Simulation summary

methylated amorphous SiO2 (a model of SiOCH), with 2.8 Si-CH3 and 1.4 OH per nm², reaction O-H* + Si(NCO)4 → O-Si(NCO)3* + HNCO, 1.45 nm² cell | optB88-vdW//r2SCAN+rVV10 (remark: r2SCAN+rVV10 missed its lab check on barriers; one patch of a glass that a learned potential made; the slab may have a lower form) | activation barrier (from the adsorbed state): 1.44 eV | transition-state energy (relative to the separated reactants): 0.38 eV
pristine Cu(111), reaction C5H7N2* + H2O → IMe + OH* at a full inhibitor layer of 1,3-dimethylimidazol-2-ylidene (bound by IMe → C5H7N2* + ½ H2; 3.4 per nm²), 1.48 nm² surface unit cell | rev-vdW-DF2//r2SCAN+rVV10 (remark: r2SCAN+rVV10 missed its lab check on layers' densities and losses) | activation barrier (from the adsorbed state): 0.90 eV | transition-state energy (relative to the separated reactants): 0.48 eV | reaction energy (from the separated reactants to the adsorbed products): -0.38 eV | reaction energy (from the separated reactants to the separated products): 0.49 eV | desorption energy of the gaseous product: 0.88 eV
hydroxylated (0001) surface of hexagonal La2O3 with 10.0 OH groups per nm², reaction O-H* + RuO4 → O-RuO3(OH)*, 1.20 nm² surface unit cell | rev-vdW-DF2//r2SCAN+rVV10 (remark: r2SCAN+rVV10 missed its lab check on barriers; an electron probably moves on adsorption; its electronic state is in doubt; the slab has a lower form; the surface has many forms, and lower ones may exist) | activation barrier (from the adsorbed state): 0.50 eV
H-covered Ru(0001) (1 ML, fcc sites), reaction MoOCl4 → MoOCl3* + Cl*, 1.01 nm² surface unit cell | RPBE//r2SCAN+rVV10 (remark: r2SCAN+rVV10 missed its lab check on barriers; crowded by its periodic images; the adsorbed molecule is an ion; the saddle may be that of another motion) | activation barrier (from the adsorbed state): 0.56 eV
clean (100) surface of TiC, reaction Ru(tmm)(CO)3 → Ru(tmm)(CO)2* + CO* (Ru(tmm)(CO)3 = tricarbonyl(trimethylenemethane)ruthenium), 1.21 nm² surface unit cell | RPBE//r2SCAN+rVV10 (remark: r2SCAN+rVV10 missed its lab check on barriers; a lower, reacted state exists) | activation barrier (from the adsorbed state): 0.89 eV
clean (100) surface of TiN, reaction C4H10O3P* + H2O → BuPO3H2 + OH* at a full inhibitor layer of butylphosphonic acid (bound by BuPO3H2 → PC4H10O3* + ½ H2; 5.6 per nm²), 1.78 nm² surface unit cell | r2SCAN+rVV10 (remark: this method missed its lab check on layers' densities and losses; a higher saddle may lie on the way; its electronic state is in doubt) | activation barrier (from the adsorbed state): 1.65 eV
amorphous Si3N4 with surface densities of 4.3 NH2 and 4.3 NH per nm², reaction [C5H7O2]* + Mo(C6H6)2 → [C5H7O2]Mo(C6H6)* + C6H6 at a full inhibitor layer of acetylacetone (enol) (bound by Hacac + NH2* → C5H7O2* + NH3; 3.4 per nm²), less one molecule per cell,, 1.16 nm² surface unit cell | r2SCAN+rVV10 (remark: not checked against measurements; from a constrained structure, not a true saddle; its edge-sharing tetrahedra may be unusually reactive; one patch of a glass that a learned potential made; the slab has a lower form) | activation barrier (from the adsorbed state): 1.27 eV
bare NiSi(010), in the setting Pnma, whose b is the shortest axis, reaction Ru(EtCp)2 → C14H17Ru* + H* (by C-H scission; Ru(EtCp)2 = bis(ethylcyclopentadienyl)ruthenium) at a full inhibitor layer of aniline (bound by aniline → C6H6N* + H*; 2.7 per nm²), less one molecule per cell,, 1.13 nm² cell | optB88-vdW//r2SCAN+rVV10 (remark: not checked against measurements; crowded by its periodic images; the slab has a lower form) | activation barrier (from the adsorbed state): 1.40 eV
Si0.5Ge0.5(100)-(2×1), with one H on each dimer atom, reaction Si-H* + Si3H8 → Si-SiH(SiH3)2* + H2, 1.22 nm² cell | HSE06-D3(BJ)//r2SCAN+rVV10 (remark: r2SCAN+rVV10 missed its lab check on barriers; one random arrangement of the alloy) | activation barrier (from the adsorbed state): 2.11 eV | transition-state energy (relative to the separated reactants): 1.42 eV
model of the native oxide film on cobalt, wurtzite CoO(0001) with bridging OH at a surface density of 5.7 nm⁻², reaction C6H11O* + H2O → C6H12O + OH* at a full inhibitor layer of 3-hexyne (bound by hexyne + H* → C6H11*; 2.8 per nm²), 1.40 nm² surface unit cell | optB88-vdW//r2SCAN+rVV10 (remark: r2SCAN+rVV10 missed its lab check on layers' densities and losses; a higher saddle may lie on the way; includes a rearrangement of the surface; the top comes before the co-reactant splits; this method nearly closes the oxide's gap) | activation barrier (from the adsorbed state): 1.34 eV
bare C54-TiSi2(001), reaction C5H13O2Si* + H2O → C5H14O2Si + OH* at a full inhibitor layer of trimethoxy(propyl)silane (bound by Si(nPr)(OMe)3 → SiC5H13O2* + CH3O*; 1.3 per nm²), 1.57 nm² cell | optB88-vdW//r2SCAN+rVV10 (remark: r2SCAN+rVV10 missed its lab check on layers' densities and losses; the slab has a lower form) | activation barrier (from the adsorbed state): 0.64 eV | transition-state energy (relative to the separated reactants): -0.22 eV | reaction energy (from the separated reactants to the adsorbed products): -0.99 eV | reaction energy (from the separated reactants to the separated products): 0.65 eV | desorption energy of the gaseous product: 1.65 eV
amorphous TiO2 with 4.1 OH per nm², carrying the product of O-H* + Ru(EtCp)(NC4H4) → O-Ru(EtCp)* + pyrrole, reaction Ru(EtCp)* + H2 → RuH(EtCp)* + H* (with that H on an atom that held the fragment), 1.46 nm² cell | r2SCAN+rVV10 (remark: not checked against measurements; one patch of a glass that a learned potential made) | activation barrier (from the adsorbed state): 1.34 eV | transition-state energy (relative to the separated reactants): 1.05 eV